DFT results

Compound & Symmetry & Case & Method & Remark & Result & measured \\
\hline
IrSbTe & #198 & - & r2SCAN meta-GGA & - & incompressibility 133 GPa & - \\
orthorhombic Bi₂MoO₆ & - & - & r²SCAN with independent particles and HSE06's gap, where absorption reaches 1 per μm & 0.33 eV above the gap & photon energy at α = 1 × 10⁴ cm⁻¹ 3.54 eV & - \\
Cs₂Sr₂BiAsO₆ & #4 & - & r2SCAN meta-GGA & - & net spin moment 0.00 Bohr magnetons per atom & - \\
antiperovskite Ca₃SnO(1 0 0) slab & #221 & - & r2SCAN meta-GGA & may be polar & surface energy per unit area 1.08 J m-2 & - \\
Cs₂RbBaBi₄O₁₂ & #123 & - & r²SCAN+rVV10 & - & plasma frequency along the a axis 2.82 eV; b-axis plasma energy ħω_p 2.82 eV; ωp (E ∥ c) 2.04 eV; max. eigenvalue of the ωp tensor 2.82 eV & - \\
AgScSe₂ & #164 & - & r2SCAN meta-GGA & - & shear modulus 22 GPa; modulus of elasticity 59 GPa & - \\
Al4Ge2SiBS4 & P3m1 & spin-orbit: if heavy & isotropic Eliashberg theory in r²SCAN & - & r2SCAN superconducting transition temperature from isotropic Eliashberg theory including any spin-orbit correction 0.0 K & - \\
chalcopyrite copper gallium sulfide & - & - & r2SCAN meta-GGA & - & theoretical density 4.41 g/cm³; formation energy ΔEcp relative to the most competing phases -68 meV/atom; energy of cohesion 3.87 eV per atom & density = 4.35 g/cm³ (gallite, calculated from X-ray cell) \\